Q: What does r2SCAN give for SrBe2Si2O7 (Pmn21)?
A: The electron mass (along a) is 0.45 m_e, the electron mass (along b) is 0.47 m_e and the electron mass (along c) is 0.49 m_e.